DFT results

r²SCAN with HSE06 band edges predicts that V_Si in chalcopyrite ZnSiP2 (remark: further charges may be stable) has a transition level above valence band (+2/+1) of 0.46 eV, a transition level below conduction band (+2/+1) of 1.52 eV, a transition level above valence band (+1/0) of 0.84 eV, a transition level below conduction band (+1/0) of 1.14 eV, a transition level above valence band (0/-3) of 1.76 eV and a transition level below conduction band (0/-3) of 0.23 eV.